First-principles data

NH₂/NH-terminated amorphous Si₃N₄ (4.3 NH₂/nm², 4.3 NH/nm²), reaction N-H* + MoCl5 → N-MoCl4* + HCl at a full inhibitor layer of dichlorodimethylsilane (bound by SiMe2Cl2 + H* → SiC2H6Cl* + HCl; 2.6 per nm²), supercell area 1.16 nm², p_gas = 10 Pa | transition-state theory on rev-vdW-DF2//r²SCAN+rVV10 (remark: not checked against measurements; from a constrained structure, not a true saddle; its edge-sharing tetrahedra may be unusually reactive; its electronic state is in doubt; one patch of a glass that a learned potential made; the slab has a lower form; with estimated vibrations) | Arrhenius activation energy of the surface reaction starting from the adsorbed state at 400 °C 0.96 eV | base-10 logarithm of the unimolecular rate constant from the adsorbed state in s⁻¹ at 400 °C 3.5
wet-etch step in which HF in water breaks the Si-Ge bond of the SiGe cluster model Si(OH)₃-GeH₃, associative attack at 1 molar etchant, with 3 more water molecules included explicitly | r²SCAN-D4/SMD//B3LYP-D4 (remark: this method missed its lab check; in ωB97M-V/SMD it lies below a neighboring minimum, so is no barrier from that side) | Gibbs free energy of TS3 (H transfer) relative to the separated reactants at 25 °C 15.7 kJ/mol
the reaction SiF2I2* → SiF2I* + I* on Si-terminated C49-TiSi2(021) (axes a < c < b) | harmonic transition-state theory on optB88-vdW//rev-vdW-DF2 (remark: the same calculation in rev-vdW-DF2 missed its lab check on barriers; a pose with a barely broken bond is lower) | log10 of the site-normalized backward rate constant in s⁻¹ at unit coverages, 300 °C -0.5
F on O's site in amorphous In-Ga-Zn oxide (In:Ga:Zn = 2:2:1), charge -1, as a fluoride ion, with two electrons trapped near it, with F bonded to In at 2.17 Å, In at 2.25 Å, In at 2.52 Å | DFT (r2SCAN) (remark: a learned potential made the glass; in a larger cell the conduction band may take its electrons) | highest harmonic frequency from a partial Hessian of the defect atoms only 323 cm^-1 | AIM charge q(F) of that atom -0.80 e